Simulation summary

hexagonal Zr6SiBi2 [#189], species: H2, start: crystal by DFT-PBE -> energy released on H2 uptake 1.37 eV per molecule, H2 uptake by weight in the first reaction step 0.44 %